1. La<sub>3</sub>GaO<sub>6</sub> (No. 36): Boltzmann equation in r²SCAN off-diagonal share of the lattice thermal conductivity at room temperature from r2SCAN Boltzmann transport 11.48 %, ratio of largest to smallest principal lattice thermal conductivity at room temperature from the phonon Boltzmann equation at the r²SCAN level 1.65, lattice thermal conductivity along the least conductive direction at room temperature (r2SCAN) 2.50 W/(m·K), r2SCAN Boltzmann-equation mean phonon linewidth relative to frequency at room temperature 2.58 %, isotropic average of the lattice thermal conductivity tensor at room temperature (Boltzmann transport, r2SCAN meta-GGA) 3.23 W/(m·K)